HSE06 predicts that H-decorated O vacancy near the interface of amorphous Al2O3 on amorphous SiO2 (z = 1.2 Å into amorphous Al2O3, with z = 0 at interface 2) (remark: one site in one model; this method missed its lab check) has a transition level above valence band of amorphous Al2O3 (+1/-1) of 4.17 eV.